| crystal | space group | functional | cell volume per atom [A^3/atom] |
|---|---|---|---|
| HfO₉Sr₃Ti₂ | P3̄m1 | DFT-PBEsol | 12.4 |